Computed values

* orthorhombic Sc3Ni6ZnIn2 in Immm, no. 71: r2SCAN average distance between Zn and its 8 nearest neighbours 2.577 Å